First-principles data

Calculations on La substituting for Y in Y2CuAs2 (P63/mmc) (1 in 12) with vdW-DF3-opt1 yield a density of states within about 0.4 eV of the Fermi level of 0.319 states/eV per atom.
Calculations on $\mathrm{Ru_{Fe}}$ in Fe$_{2}$MnSi (Fm-3m) (substituted fraction x = 1/16) with WC yield a density of states within about 0.4 eV of the Fermi level of 0.782 states/eV per atom, a spin polarisation near the Fermi level of 83.12 %, a net spin moment of the cell of 24.02 μB and a largest spin moment on one atom of 2.351 μB.
Calculations on Nb$_{5}$O$_{2}$ (I4/mmm) with HSE06+D3(BJ) yield a density of states within about 0.4 eV of the Fermi level of 0.418 states/eV per atom.
With rev-vdW-DF2, we obtain for HfZrTiVTe8 (Cm) a density of states within about 0.4 eV of the Fermi level of 0.509 states/eV per atom, a spin polarisation near the Fermi level of 32.25 %, a largest spin moment on one atom of 1.407 μB and an energy of mixing from Zr2TiVTe8 and Hf2TiVTe8 in the C2/m structure of 0.166 meV/atom.